formula & symmetry & system & theory & remark & result & lab value \\
\hline
Sn2PbSeTe2 & P21/m & - & PET-OMat-S (machine-learned potential) & without LO-TO splitting & maximum zone-center phonon frequency (no LO-TO splitting) 137 cm⁻¹ & - \\
K2NiF4-type Sr2SnO4 & I4/mmm & -1.2% biaxial strain in the (100) plane & rigid-ion Morse (force field) & without LO-TO splitting & maximum zone-center phonon frequency (no LO-TO splitting) 796 cm⁻¹ & - \\
NbPO5 & P4/nmm & -2% biaxial strain in the (001) plane & PBE & - & lowest zone-center optical phonon frequency (negative if imaginary) -62.51 cm⁻¹ & - \\
NaYBi6 & P4/mmm & +1.5% uniaxial strain along [001] & LDA & - & volume per atom 29 Å^3/atom & - \\
NiMn & R-3m & -1.5% biaxial strain in the (0001) plane & PBE & - & calculated band-gap energy 0.0 eV & unstrained NiMn (L1_0, P4/mmm): band gap = 0 eV (a metal, no gap) \\
W3HfS8 & P-6m2 & - & GFN1-xTB (tight binding) & - & elastic stiffness constant C44 10.09 GPa & - \\
open-framework Si (Si24) & - & - & modified Tersoff (force field) & doubtful: it relaxed to a cell whose proportions differ from the given one's by over 8% & energy relative to the diamond cubic phase 153.5 meV/atom & - \\
LiCdAsO4 & I-4 & - & PBE & - & mass density 4.061 g/cm^3; mean NN distance 1.840 Å; a-axis length 5.165 Å; c 7.919 Å; avg. NN distance at the Cd site (4 neighbors) 2.233 Å & - \\
K2PtCl6-type Rb2MoCl6 & - & - & PBEsol & - & volume per atom 27 Å^3/atom & - \\
Sc2InN3 & P4/mmm & +3% uniaxial strain along [001] & MACE-MPA-0 (machine-learned potential) & - & lowest zone-center optical phonon frequency (negative if imaginary) 85.39 cm⁻¹ & - \\
Nb3Au & Pm-3n & +4.5% uniaxial strain along [110], other dimensions held & PBEsol & - & mean NN distance 2.688 Å; minimum first-shell coordination distance d_min of Nb 2.585 Å; d_max from Nb to its first coordination shell 3.301 Å & - \\
CsCl-type ScPt & - & - & r2SCAN & - & elastic stiffness constant C44 55.34 GPa; Poisson's ratio (Voigt–Reuss–Hill average) 0.366; polycrystalline longitudinal elastic wave velocity v_l 4.347 km s⁻¹; speed of sound (shear waves, polycrystal) 1.998 km s⁻¹; Debye temperature from elastic constants 256.9 K & Debye temperature = 227 K (CsCl type, calorimetric, extrapolated to 0 K) \\